DFT results

formula & space group & system & theory & result \\
\hline
MgCN2 & R-3m & Zr substituting for Mg, 1 in 16 & r²SCAN & computed widest gap near the Fermi level 3.180 eV; computed gap between filled and empty levels 0.655 eV \\
Li2H6S3O & Cm & - & PBEsol+D3 & computed band gap 3.64 eV \\